At the GGA-PBEsol level, the band of the Si-H stretch of SiH bonded to three Si (2 modes per cell) at the reacting site after the step SiH2Cl2(g) → SiH2Cl* + Cl* (at two bonded surface atoms (bare Ge and bare Ge)) on otherwise H-passivated (110) surface of Si (lateral cell size 1.3 nm²) (remark: the product may have lower forms) shows a bond length averaged over the stretching bonds of 1.505 Å.

According to rev-vdW-DF2, the band of the O-H stretch of OH bonded to Hf (the lower in wavenumber of 2 such; one mode per cell) at the reacting site after the step Hf-O-H* + SiH3(NiPr2) → Hf-O-SiH3* + HNiPr2 (earlier: HfCl4 binds at O-H and loses Cl as HCl, then H2O replaces the grafted group's Cl with OH, releasing HCl (three times)) on alpha-cristobalite SiO2 (101) surface carrying 4.9 × 10¹⁴ single silanols/cm² (lateral cell size 1.6 nm²) (remark: the product may have lower forms) has a bond length averaged over the stretching bonds of 0.972 Å.